r2SCAN+D3(BJ)-ATM run on Cs2NaInBr6 (space group Fm-3m) finished: wavenumber of the lowest-lying optical phonon at the Brillouin zone centre (negative if imaginary) = 10.33 cm^-1, average high-frequency dielectric constant = 3.137, polarization-averaged long-wavelength refractive index = 1.771, optical birefringence (extraordinary minus ordinary) = 0.000
HISS run on CaZnGa2Al (space group #119), +3% biaxial strain parallel to (001), zero out-of-plane strain finished: wavenumber of the lowest-lying optical phonon at the Brillouin zone centre (negative if imaginary) = 82.45 cm^-1
r2SCAN run on Sr2SeF2 (space group I4/mmm) finished: wavenumber of the lowest-lying optical phonon at the Brillouin zone centre (negative if imaginary) = 91.25 cm^-1, average high-frequency dielectric constant = 3.669, polarization-averaged long-wavelength refractive index = 1.915, optical birefringence (extraordinary minus ordinary) = -0.164
PBEsol run on LiVO3 (space group Cm) finished: wavenumber of the lowest-lying optical phonon at the Brillouin zone centre (negative if imaginary) = 47.12 cm^-1, average high-frequency dielectric constant = 2.941, polarization-averaged long-wavelength refractive index = 1.715
PBEsol run on Pb2Hg4Se3S3 (space group #1) (remark: doubtful: it relaxed to a cell whose proportions differ from the given one's by over 8%) finished: wavenumber of the lowest-lying optical phonon at the Brillouin zone centre (negative if imaginary) = 16.68 cm^-1
PBEsol run on PbO2 (space group I4/m), -3% uniaxial strain along [110] finished: wavenumber of the lowest-lying optical phonon at the Brillouin zone centre (negative if imaginary) = 45.76 cm^-1
MACE-MPA-0 (machine-learned potential) run on TaMo8 (space group I4/mmm), at 3 GPa finished: wavenumber of the lowest-lying optical phonon at the Brillouin zone centre (negative if imaginary) = 129.5 cm^-1
vdW-DF2 run on Ru2SiP (space group P4/mmm) finished: wavenumber of the lowest-lying optical phonon at the Brillouin zone centre (negative if imaginary) = 53.96 cm^-1